[r2SCAN+U, with HSE06's ε∞] BaNi2As2O8 (R-3): static dielectric constant ε0 = 10.0